First-principles data

DFT-HSE06 run on ScSeS [P21] (remark: doubtful) finished: calculated direct band gap = 1.540 eV